Calculated properties

## OH-covered a-SiO2 with 4.1 OH sites per nm², reaction O-H* + O-SiMe(OMe)2* → (O)2SiMe(OMe)* + MeOH (later ligand exchange; following O-H* + SiMe(OMe)3 → O-SiMe(OMe)2* + MeOH; the grafted Si is bonded to one O of the surface), computational cell spanning 1.45 nm^2
HSE06-D3(BJ)//r2SCAN+rVV10 with a ωB97M-V cluster correction results
remark: not checked against measurements; one patch of a glass that a learned potential made
reaction energy (to the separated products): 0.69 eV
reaction energy (to the adsorbed products, before desorption): 0.36 eV
desorption energy of the gaseous product: 0.32 eV